Relaxed structures from a DFT study of the etch step SOCl2(g) → 2 Cl (each on 1 Ti) + SO (on 2 O and 1 Ti) (SOCl2 breaking its S-Cl bond) on bare tetragonal SrTiO3(001), TiO2-ended

They can include metastable forms and reference structures, such as a clean host or a free molecule. Learned potentials proposed many of the starting structures, and made any amorphous part.

A slab (Cl2O65SSr16Ti24), relaxed in r2SCAN+rVV10 with the first 40 atoms held:
108
Lattice="11.0046 0 0 0 11.0046 0 0 0 25" pbc="T T F"
O 1.368 1.44 6.019
O 4.113 1.425 6.011
O 6.871 1.44 6.019
O 9.615 1.425 6.011
O 1.376 4.192 6.007
O 4.133 4.176 6
O 6.878 4.192 6.007
O 9.636 4.176 6
O 1.368 6.943 6.019
O 4.113 6.928 6.011
O 6.871 6.943 6.019
O 9.615 6.928 6.011
O 1.376 9.694 6.007
O 4.133 9.679 6
O 6.878 9.694 6.007
O 9.636 9.679 6
Ti 2.747 2.672 6.094
Ti 8.249 2.672 6.094
Ti 5.495 5.42 6.092
Ti 10.997 5.42 6.092
Ti 2.747 8.175 6.094
Ti 8.249 8.175 6.094
Ti 5.495 10.922 6.092
Ti 10.997 10.922 6.092
Sr -0.001 2.709 7.84
Sr 5.502 2.709 7.84
Sr 2.739 5.46 7.839
Sr 8.241 5.46 7.839
Sr -0.001 8.211 7.84
Sr 5.502 8.211 7.84
Sr 2.739 10.963 7.839
Sr 8.241 10.963 7.839
O 5.492 0.015 7.94
O 10.994 0.015 7.94
O 2.755 2.787 7.94
O 8.258 2.787 7.94
O 5.492 5.518 7.94
O 10.994 5.518 7.94
O 2.755 8.29 7.94
O 8.258 8.29 7.94
O 1.283 9.554 9.828
O 1.455 1.302 9.945
O 6.958 1.303 9.886
O 4.228 1.478 9.902
O 1.276 4.06 9.893
O 6.774 4.076 9.882
O 9.535 4.245 9.899
O 4.031 4.264 9.89
Ti 5.48 5.428 9.925
Ti 10.984 5.429 9.879
O 1.468 6.81 9.9
O 6.962 6.825 9.946
O 4.215 7.003 9.947
O 9.714 6.988 9.889
Ti 2.742 8.201 9.876
Ti 8.244 8.204 9.873
O 6.795 9.56 9.872
O 4.039 9.736 9.896
O 9.539 9.741 9.859
Ti 10.993 10.938 9.867
Ti 5.482 10.976 9.871
O 9.72 1.472 9.968
Ti 2.745 2.707 9.992
Ti 8.244 2.703 9.988
O 2.826 2.813 11.849
O 0.008 5.511 11.835
Sr 10.99 8.176 11.836
O 2.685 8.342 11.841
Sr 5.486 8.331 11.816
O 8.316 8.326 11.843
O 0.031 10.833 11.846
O 5.531 10.96 11.828
Sr 2.759 0.022 11.888
Sr 8.215 0.013 11.854
Sr 5.499 2.709 11.908
Sr 10.99 2.746 11.911
O 8.179 2.819 11.853
Sr 2.712 5.448 11.918
O 5.506 5.43 11.933
Sr 8.237 5.442 11.906
O 9.665 1.301 13.619
O 1.33 1.357 13.636
O 4.143 1.301 13.697
O 6.933 1.313 13.721
O 1.445 4.117 13.726
O 9.635 4.112 13.695
Ti 10.881 5.475 13.684
O 9.656 6.841 13.746
O 1.407 6.91 13.739
O 4.104 6.922 13.712
O 6.941 6.898 13.72
Ti 2.637 8.271 13.67
Ti 8.276 8.37 13.673
O 4.189 9.59 13.744
Ti 0.014 10.893 13.654
Ti 5.4 10.992 13.683
Ti 5.509 5.868 13.784
O 6.952 9.592 13.778
O 9.699 9.59 13.851
O 1.43 9.677 13.878
Ti 8.349 2.489 13.976
Ti 2.534 2.656 13.99
O 4.329 3.914 14.014
O 6.682 3.926 14.028
S 5.5 3.702 15.085
O 5.489 5.088 15.704
Cl 2.636 2.549 16.243
Cl 8.438 2.584 16.229

A slab (Cl2O65SSr16Ti24), relaxed in r2SCAN+rVV10 with the first 40 atoms held:
108
Lattice="11.0046 0 0 0 11.0046 0 0 0 25" pbc="T T F"
O 1.368 1.44 6.019
O 4.113 1.425 6.011
O 6.871 1.44 6.019
O 9.615 1.425 6.011
O 1.376 4.192 6.007
O 4.133 4.176 6
O 6.878 4.192 6.007
O 9.636 4.176 6
O 1.368 6.943 6.019
O 4.113 6.928 6.011
O 6.871 6.943 6.019
O 9.615 6.928 6.011
O 1.376 9.694 6.007
O 4.133 9.679 6
O 6.878 9.694 6.007
O 9.636 9.679 6
Ti 2.747 2.672 6.094
Ti 8.249 2.672 6.094
Ti 5.495 5.42 6.092
Ti 10.997 5.42 6.092
Ti 2.747 8.175 6.094
Ti 8.249 8.175 6.094
Ti 5.495 10.922 6.092
Ti 10.997 10.922 6.092
Sr -0.001 2.709 7.84
Sr 5.502 2.709 7.84
Sr 2.739 5.46 7.839
Sr 8.241 5.46 7.839
Sr -0.001 8.211 7.84
Sr 5.502 8.211 7.84
Sr 2.739 10.963 7.839
Sr 8.241 10.963 7.839
O 5.492 0.015 7.94
O 10.994 0.015 7.94
O 2.755 2.787 7.94
O 8.258 2.787 7.94
O 5.492 5.518 7.94
O 10.994 5.518 7.94
O 2.755 8.29 7.94
O 8.258 8.29 7.94
O 6.964 6.82 9.822
O 4.211 6.997 9.838
O 1.461 1.29 9.863
O 6.961 1.304 9.883
O 4.225 1.479 9.894
O 9.737 1.472 9.878
O 1.289 4.074 9.9
O 9.548 4.24 9.907
Ti 5.483 5.445 9.873
Ti 10.978 5.437 9.872
O 1.457 6.828 9.866
O 9.71 6.991 9.871
Ti 2.75 8.195 9.871
Ti 8.224 8.194 9.872
O 6.8 9.57 9.896
O 4.04 9.741 9.926
Ti 5.482 10.982 9.879
Ti 10.981 10.965 9.927
Ti 2.721 2.682 9.986
Ti 8.26 2.681 9.992
O 6.789 4.082 9.962
O 4.052 4.243 9.964
O 1.294 9.568 9.954
O 9.552 9.732 9.977
O 5.522 0.014 11.842
O 0.015 5.572 11.821
O 5.515 5.702 11.835
O 2.805 8.183 11.848
O 8.183 8.171 11.842
Sr 10.982 8.161 11.812
Sr 5.474 8.314 11.838
Sr 2.739 0.013 11.889
Sr 8.207 0.017 11.928
O 0.02 0.1 11.935
O 2.677 2.678 11.853
Sr 5.476 2.717 11.906
O 8.326 2.685 11.851
Sr 10.99 2.756 11.911
Sr 2.695 5.456 11.862
Sr 8.247 5.45 11.874
O 4.17 4.175 13.611
O 6.835 4.159 13.615
Ti 5.505 5.606 13.644
Ti 5.376 0.015 13.69
O 4.109 1.367 13.707
O 6.931 1.399 13.737
O 1.433 4.198 13.708
O 9.653 4.183 13.684
Ti 10.893 5.506 13.678
Ti 2.761 8.125 13.676
Ti 8.139 8.225 13.671
O 1.46 9.627 13.725
O 4.173 9.641 13.737
O 6.926 9.612 13.747
O 9.63 9.566 13.692
O 1.417 6.928 13.778
O 9.659 6.896 13.754
Ti 0.016 10.64 13.78
O 6.897 6.848 13.87
O 4.161 6.886 13.861
O 1.153 1.59 14.035
O 9.804 1.573 14.029
Ti 8.027 2.844 13.986
Ti 2.843 2.998 13.974
S 10.976 1.794 15.096
O 10.985 0.405 15.707
Cl 2.913 2.93 16.228
Cl 8.131 2.986 16.239

A slab (Cl2O65SSr16Ti24), relaxed in r2SCAN+rVV10 with the first 40 atoms held:
108
Lattice="11.0046 0 0 0 11.0046 0 0 0 25" pbc="T T F"
O 1.368 1.44 6.019
O 4.113 1.425 6.011
O 6.871 1.44 6.019
O 9.615 1.425 6.011
O 1.376 4.192 6.007
O 4.133 4.176 6
O 6.878 4.192 6.007
O 9.636 4.176 6
O 1.368 6.943 6.019
O 4.113 6.928 6.011
O 6.871 6.943 6.019
O 9.615 6.928 6.011
O 1.376 9.694 6.007
O 4.133 9.679 6
O 6.878 9.694 6.007
O 9.636 9.679 6
Ti 2.747 2.672 6.094
Ti 8.249 2.672 6.094
Ti 5.495 5.42 6.092
Ti 10.997 5.42 6.092
Ti 2.747 8.175 6.094
Ti 8.249 8.175 6.094
Ti 5.495 10.922 6.092
Ti 10.997 10.922 6.092
Sr -0.001 2.709 7.84
Sr 5.502 2.709 7.84
Sr 2.739 5.46 7.839
Sr 8.241 5.46 7.839
Sr -0.001 8.211 7.84
Sr 5.502 8.211 7.84
Sr 2.739 10.963 7.839
Sr 8.241 10.963 7.839
O 5.492 0.015 7.94
O 10.994 0.015 7.94
O 2.755 2.787 7.94
O 8.258 2.787 7.94
O 5.492 5.518 7.94
O 10.994 5.518 7.94
O 2.755 8.29 7.94
O 8.258 8.29 7.94
O 4.224 7.013 9.849
O 1.452 1.287 9.887
O 6.973 1.321 9.949
O 4.234 1.475 9.873
O 9.721 1.501 9.879
Ti 2.715 2.708 9.949
Ti 8.276 2.687 9.939
O 1.276 4.051 9.883
O 9.497 4.245 9.886
O 4.045 4.254 9.891
Ti 5.487 5.433 9.882
O 1.474 6.823 9.945
O 6.978 6.816 9.889
O 9.724 7.008 9.89
Ti 2.76 8.177 9.874
Ti 8.249 8.201 9.875
O 6.794 9.566 9.89
O 4.028 9.752 9.863
O 9.531 9.756 9.897
Ti 10.993 10.947 9.89
Ti 5.456 10.959 9.87
O 6.781 4.063 9.977
Ti 10.962 5.433 9.98
O 1.27 9.567 9.96
O 2.78 2.746 11.789
O 10.939 5.433 11.848
O 5.459 5.614 11.832
Sr 5.53 8.246 11.844
O 2.871 8.295 11.847
O 8.272 8.27 11.845
O 5.475 10.936 11.84
Sr 2.733 0.061 11.876
O 10.907 0.084 11.883
Sr 5.361 2.733 11.852
Sr 0.065 2.765 11.917
Sr 2.685 5.415 11.905
Sr 8.266 5.509 11.905
Sr 10.969 8.184 11.892
Sr 8.212 10.952 11.877
O 8.392 2.717 11.962
O 1.402 6.933 13.65
O 4.17 1.328 13.683
O 6.856 1.335 13.738
O 1.409 1.389 13.692
O 1.456 4.148 13.686
O 4.195 4.149 13.673
O 6.872 4.179 13.692
Ti 5.371 5.52 13.659
O 9.657 6.797 13.717
Ti 8.149 8.248 13.695
Ti 2.837 8.266 13.651
O 1.424 9.639 13.717
Ti 0.081 10.859 13.699
Ti 5.378 11.001 13.675
Ti 7.899 2.758 13.797
O 4.111 6.89 13.832
O 6.905 6.894 13.754
O 4.148 9.599 13.847
O 6.927 9.617 13.751
O 9.682 9.671 13.783
Ti 2.634 2.769 13.984
O 9.888 3.812 14.032
Ti 0.113 5.704 13.998
O 9.851 1.443 14.29
S 10.038 2.739 15.203
O 8.625 2.821 15.749
Cl 2.816 2.744 16.218
Cl 0.154 5.622 16.247
